Simulation summary

crystal & space group & theory & V/N [Å³/atom] \\
\hline
niobium oxide dibromide & #44 & r2SCAN+D4 & 24.7 \\